Simulation summary

rock salt cobalt monoxide | revPBE (remark: not the ground state) | total magnetic moment per atom 1.5 μB per atom